Compound	Space group	System	Theory	Remark	Result
Hg4SSe3	C2/m	on the lattice of Pb4SSe3	r²SCAN	-	avg. NN distance r_NN 2.787 Å; Hg-site bond length averaged over the 6 nearest neighbours 3.079 Å
BaZnGa2In	I-4m2	-	TPSS	-	calculated E_g 0.0 eV
Ba1 O8 Sc4 Sr1	P1, No. 1	-	GGA-PBEsol	-	ρ_calc 3.623 g/cm^3; avg. NN distance r_NN 2.045 Å; unit-cell parameter a 5.622 Å; unit cell dimension b 5.679 Å; c lattice constant 8.741 Å; Sc-site bond length averaged over the 4 nearest neighbours 1.975 Å
Ba1 Ga2 In2 O7	R32, No. 155	-	SevenNet-l3i5 (machine-learned potential)	-	lowest zone-centre optic mode frequency (negative when imaginary) -78.26 cm-1
As2 B2 Ga1 N1	P3m1, No. 156	-	GGA-PBEsol	-	modulus of rigidity (Hill average) 110.4 GPa; Hill Young's modulus E_H 263.0 GPa; stiffness matrix element C11 312.5 GPa; stiffness matrix element C12 62.29 GPa; stiffness matrix element C13 46.77 GPa; stiffness matrix element C33 343.6 GPa
F6 Sr1 V1	R-3m, No. 166	at the lattice parameters of BaVF6	GGA-PBEsol	-	max. atomic spin moment m_s 0.951 μB
Ag2 Ce1 K2 S4	C2/m, No. 12	-	r²SCAN	-	average volume per atom 25 Å³ per atom
Cu1 Ni3	I4/mmm, No. 139	-	HSE	doubtful: the run may have ended in a false, metastable or unconverged electronic or spin state	electronic density of states near the Fermi level (within about 0.2 eV) 0.436 states/eV per atom; electron spin polarization in an energy window around E_F -51.73 %; max. atomic spin moment m_s 0.856 μB